{"compound": "Pb2CoTeO6", "space_group": "R-3, No. 148", "method": "DFT (PBEsol)", "remark": "doubtful: the gap is so narrow that the bands may be crossed or inverted", "calculated bandgap energy [eV]": 0.08}
{"compound": "CoNiAl5", "space_group": "R3m, No. 160", "method": "r2SCAN meta-GGA", "magnetic moment per atom [μB per atom]": 0.11}
{"compound": "ZrNH", "space_group": "P4/nmm, No. 129", "method": "RPA@r²SCAN", "total energy with respect to the F-43m-ordered phase [meV/atom]": 207.4}
{"compound": "GaAlSe3", "space_group": "Cmc21, No. 36", "system": "+2% uniaxial deformation along [001], cell otherwise fixed", "method": "HSE06+D3(BJ)", "calculated Eg^dir [eV]": 1.721}